First-principles data

Crystal & lab value & Theory & Result \\
\hline
chalcopyrite ZnSiAs2 & a = 5.61, c = 10.88 Å (chalcopyrite, 298 K) & r2SCAN+D3 & a 5.575 Å; unit-cell edge length c 10.871 Å \\
hexagonal Ti5Si3 & formation enthalpy = -577.8 kJ/mol (hexagonal) & r2SCAN+rVV10 & ΔEf -0.82 eV atom⁻¹ \\